At the ωB97M-V//ωB97X-D3(BJ) level, the gas-phase dissociation HfOI2 → HfI2 + O (remark: not checked against measurements; spin-contaminated) shows a bond dissociation energy (BDE) at 0 K of 7.32 eV.

According to B2GP-PLYP-D3(BJ)//ωB97X-D3(BJ), W(CO)2(PH3) → W(CO)2 + PH3 (gas phase) (remark: not checked against measurements) has a bond dissociation energy (BDE) at 0 K of 2.31 eV.

At the ωB97M-V//ωB97X-D3(BJ) level, the gas-phase dissociation Ti(MeCp)Cl3 → TiCl3 + MeCp (remark: not checked against measurements) shows a bond dissociation energy (BDE) at 0 K of 2.98 eV.

At the ωB97M-V//ωB97X-D3(BJ) level, the gas-phase dissociation RuOF → RuF + O (remark: not checked against measurements; unsure, as CCSD(T) disagrees; a ground state's spin is unsure) shows a bond dissociation energy (BDE) at 0 K of 4.90 eV.

According to ωB97M-V//ωB97X-D3(BJ), the gas-phase dissociation Si(nPr)(OMe)3 → Si(nPr)(OMe)2 + OCH3 (remark: not checked against measurements) has a bond dissociation energy (BDE) at 0 K of 5.27 eV.

At the ωB97M-V//ωB97X-D3(BJ) level, the gas-phase dissociation Mo(PMe3) → Mo + PMe3 (remark: not checked against measurements; a ground state's spin is unsure) shows a bond dissociation energy (BDE) at 0 K of 0.39 eV.

According to ωB97M-V//ωB97X-D3(BJ), the SeBr + Br channel of gas-phase SeBr2 dissociation (remark: not checked against measurements) has a bond dissociation energy (BDE) at 0 K of 1.89 eV.

According to B2GP-PLYP-D3(BJ)//ωB97X-D3(BJ), the gas-phase dissociation Ni(C2H4)(CO)2 → Ni(CO)2 + C2H4 (remark: not checked against measurements) has a bond dissociation energy (BDE) at 0 K of 1.56 eV.

According to ωB97M-V//ωB97X-D3(BJ), the BCl + F channel of gas-phase BFCl dissociation (remark: not checked against measurements) has a bond dissociation energy (BDE) at 0 K of 5.30 eV.

At the r2SCAN-D4//ωB97X-D3(BJ) level, the unimolecular gas-phase decomposition of Mo(PH3) to Mo + PH3 (remark: not checked against measurements; a species has a lower, rearranged form) shows a bond dissociation energy (BDE) at 0 K of 0.20 eV.

At the PBE0-D3(BJ)//ωB97X-D3(BJ) level, the gas-phase dissociation GaMe2(NMe2) → GaMe(NMe2) + CH3 (remark: not checked against measurements) shows a bond dissociation energy (BDE) at 0 K of 3.18 eV.

According to B2GP-PLYP-D3(BJ)//ωB97X-D3(BJ), the HOPHO2 + H channel of gas-phase H3PO3 dissociation (parent molecule: phosphonic acid) (remark: not checked against measurements) has a bond dissociation energy (BDE) at 0 K of 4.84 eV.

At the PBE0-D3(BJ)//ωB97X-D3(BJ) level, the gas-phase dissociation WCp(NO) → W(NO) + Cp (remark: not checked against measurements; a ground state's spin is unsure) shows a bond dissociation energy (BDE) at 0 K of 4.17 eV.

According to CCSD(T)//ωB97X-D3(BJ), the CClBr2 + I channel of gas-phase CClBr2I dissociation (remark: not checked against measurements) has a bond dissociation energy (BDE) at 0 K of 1.64 eV.

According to PBE0-D3(BJ)//ωB97X-D3(BJ), Co(CO)(NO)(PF3) → Co(NO)(PF3) + CO (gas phase) (remark: not checked against measurements) has a bond dissociation energy (BDE) at 0 K of 1.59 eV.

According to r2SCAN-D4//ωB97X-D3(BJ), the gas-phase dissociation Fe(C4H6)(CO)3 → Fe(CO)3 + 1,3-C4H6 (ligand: butadiene) (remark: not checked against measurements; the double hybrid and the other functionals disagree) has a bond dissociation energy (BDE) at 0 K of 2.66 eV.

At the PBE0-D3(BJ)//ωB97X-D3(BJ) level, the gas-phase dissociation n-C6H14 → nBu + C2H5 (parent molecule: hexane) (remark: not checked against measurements) shows a bond dissociation energy (BDE) at 0 K of 3.58 eV.

At the r2SCAN-D4//ωB97X-D3(BJ) level, the gas-phase dissociation SiH(NHtBu) → Si(NHtBu) + H (remark: not checked against measurements) shows a bond dissociation energy (BDE) at 0 K of 3.06 eV.

According to ωB97M-V//ωB97X-D3(BJ), the gas-phase dissociation MoCl(PMe3) → MoCl + PMe3 (remark: not checked against measurements) has a bond dissociation energy (BDE) at 0 K of 1.59 eV.

According to r2SCAN-D4//ωB97X-D3(BJ), the gas-phase dissociation AlCl(OSiH3) → AlCl + SiH3O (remark: not checked against measurements) has a bond dissociation energy (BDE) at 0 K of 3.83 eV.

According to B2GP-PLYP-D3(BJ)//ωB97X-D3(BJ), Co(SiH3)(CO)2 → Co(SiH3)(CO) + CO (gas phase) (remark: not checked against measurements; a ground state's spin is unsure) has a bond dissociation energy (BDE) at 0 K of 0.94 eV.

At the ωB97M-V//ωB97X-D3(BJ) level, the gas-phase dissociation HfCp2(NH2)2 → HfCp2(NH2) + NH2 (remark: not checked against measurements) shows a bond dissociation energy (BDE) at 0 K of 3.75 eV.

At the r2SCAN-D4//ωB97X-D3(BJ) level, the gas-phase dissociation InF3(py) → InF2(py) + F (py: pyridine) (remark: not checked against measurements) shows a bond dissociation energy (BDE) at 0 K of 4.73 eV.

At the B2GP-PLYP-D3(BJ)//ωB97X-D3(BJ) level, the gas-phase dissociation WO2Cl2 → WO2Cl + Cl (remark: not checked against measurements) shows a bond dissociation energy (BDE) at 0 K of 4.72 eV.

At the r2SCAN-D4//ωB97X-D3(BJ) level, the gas-phase homolysis Cu(C3H5) → Cu + C3H5• (allyl) (remark: not checked against measurements) shows a bond dissociation energy (BDE) at 0 K of 1.79 eV.

According to B2GP-PLYP-D3(BJ)//ωB97X-D3(BJ), the gas-phase dissociation Hhfac → CF3CCHC(O)CF3 + OH (parent molecule: hexafluoroacetylacetone (enol)) (remark: not checked against measurements) has a bond dissociation energy (BDE) at 0 K of 5.19 eV.

At the r2SCAN-D4//ωB97X-D3(BJ) level, the gas-phase dissociation AlH(NEt2) → AlH + NEt2 (remark: not checked against measurements) shows a bond dissociation energy (BDE) at 0 K of 2.57 eV.

At the ωB97M-V//ωB97X-D3(BJ) level, the gas-phase dissociation AlH3(thf) → AlH3 + THF (thf: tetrahydrofuran) (remark: not checked against measurements) shows a bond dissociation energy (BDE) at 0 K of 1.05 eV.

According to PBE0-D3(BJ)//ωB97X-D3(BJ), GaH(NH2) → GaH + NH2 (gas phase) (remark: not checked against measurements) has a bond dissociation energy (BDE) at 0 K of 2.19 eV.

At the r2SCAN-D4//ωB97X-D3(BJ) level, the gas-phase dissociation SiMe2(OH)2 → SiMe2(OH) + OH (remark: not checked against measurements) shows a bond dissociation energy (BDE) at 0 K of 5.50 eV.

According to CCSD(T)//ωB97X-D3(BJ), the gas-phase dissociation Ru(OMe)2 → Ru(OMe) + OCH3 (remark: not checked against measurements) has a bond dissociation energy (BDE) at 0 K of 3.62 eV.

According to ωB97M-V//ωB97X-D3(BJ), the TaH3 + H channel of gas-phase TaH4 dissociation (remark: not checked against measurements) has a bond dissociation energy (BDE) at 0 K of 3.05 eV.